- TiIr2In [P4/mmm]: DFT (LDA) DOS near EF (about ±0.4 eV) 0.480 states/eV per atom
- Ag2BiSbSe4(110) [Imma, #74], thickness t = 14.3 Å: DFT-PBEsol valence band maximum below the vacuum level 4.28 eV